Computed values

Crystal, Space group, System, Method, Remark, Result
Rh2B, -, "film with its surfaces parallel to the (001) planes, around 8 angstroms thick, outermost rhodium swapped out for gold", vdW-DF3-opt2, -, electronic DOS in a window of about ±0.2 eV centered on the Fermi energy 0.523 states/eV per atom
(10-10)-oriented HfZr2C3 surface, No. 164, thickness t = 5.7 Å, WC, -, electronic DOS in a window of about ±0.2 eV centered on the Fermi energy 0.584 states/eV per atom
RhCu4Al5, P4/m, -, vdW-DF-C09, -, electronic DOS in a window of about ±0.2 eV centered on the Fermi energy 0.236 states/eV per atom
(001)-oriented SrNiSi surface, No. 198, thickness t = 9.4 Å, r²SCAN, -, electronic DOS in a window of about ±0.2 eV centered on the Fermi energy 0.622 states/eV per atom
Ca5Au4In, P4/mmm, -, LDA, -, electronic DOS in a window of about ±0.2 eV centered on the Fermi energy 0.593 states/eV per atom
ScZr3Cu4, P4/mmm, "(110) surface, 9.1 Å film", r²SCAN, -, electronic DOS in a window of about ±0.2 eV centered on the Fermi energy 0.978 states/eV per atom
(11-20)-oriented NbCu2 surface, No. 191, thickness t = 6.4 Å, mBEEF, -, electronic DOS in a window of about ±0.2 eV centered on the Fermi energy 0.786 states/eV per atom
(100)-oriented ordered In0.5Al0.5As0.5Sb0.5 surface, No. 59, thickness t = 12.5 Å, HSE06, doubtful, electronic DOS in a window of about ±0.2 eV centered on the Fermi energy 0.258 states/eV per atom
(110)-oriented Hf2Au3 surface, No. 139, thickness t = 7.3 Å, PBEsol, -, electronic DOS in a window of about ±0.2 eV centered on the Fermi energy 0.883 states/eV per atom
Nb4Mo, No. 87, -, optB88-vdW, -, electronic DOS in a window of about ±0.2 eV centered on the Fermi energy 1.136 states/eV per atom
(100)-oriented TaNiP surface, No. 62, thickness t = 12.1 Å, PBEsol, -, electronic DOS in a window of about ±0.2 eV centered on the Fermi energy 0.582 states/eV per atom
(100)-oriented HfNi2Si2 surface, No. 129, thickness t = 7.4 Å, r²SCAN, -, electronic DOS in a window of about ±0.2 eV centered on the Fermi energy 0.548 states/eV per atom
CaAu2GaGe, P4/nmm, "(100) surface, 8.6 Å film", v2-sregTM, doubtful, electronic DOS in a window of about ±0.2 eV centered on the Fermi energy 0.486 states/eV per atom
(100)-oriented Zr3Fe surface, No. 63, thickness t = 4.9 Å, r²SCAN, -, electronic DOS in a window of about ±0.2 eV centered on the Fermi energy 0.815 states/eV per atom; electron spin polarization in an energy window around EF -40.60 %; highest spin moment of any atom 2.514 μ_B
Au6CuAl2, Fmmm, "(001) surface, 18.6 Å film", PBEsol, -, electronic DOS in a window of about ±0.2 eV centered on the Fermi energy 0.288 states/eV per atom
(110)-oriented MgSc2Hf surface, No. 123, thickness t = 9.0 Å, r²SCAN, -, electronic DOS in a window of about ±0.2 eV centered on the Fermi energy 1.040 states/eV per atom
(10-10)-oriented AgF surface, No. 194, thickness t = 13.2 Å, LDA, -, electronic DOS in a window of about ±0.2 eV centered on the Fermi energy 0.205 states/eV per atom
(110)-oriented Sr3Mg2Au3Sn surface, No. 38, thickness t = 8.2 Å, r²SCAN, -, electronic DOS in a window of about ±0.2 eV centered on the Fermi energy 0.498 states/eV per atom
Sc3MnC3, Cmcm, "(001) surface, 9.3 Å film", PBEsol, -, electronic DOS in a window of about ±0.2 eV centered on the Fermi energy 0.548 states/eV per atom
BaMg2AgGa, No. 107, -, vdW-DF2, -, electronic DOS in a window of about ±0.2 eV centered on the Fermi energy 0.844 states/eV per atom
(10-10)-oriented Mg3La3Pd2In surface, No. 189, thickness t = 6.5 Å, r²SCAN, -, electronic DOS in a window of about ±0.2 eV centered on the Fermi energy 0.775 states/eV per atom
YAuIn, No. 189, -, r²SCAN+SOC, doubtful, electronic DOS in a window of about ±0.2 eV centered on the Fermi energy 0.339 states/eV per atom
Sc3Se2S, Immm, "(001) surface, 22.8 Å film", r²SCAN+SOC, -, electronic DOS in a window of about ±0.2 eV centered on the Fermi energy 0.493 states/eV per atom
(100)-oriented PtZn3 surface, No. 59, thickness t = 8.7 Å, r²SCAN+SOC, -, electronic DOS in a window of about ±0.2 eV centered on the Fermi energy 0.323 states/eV per atom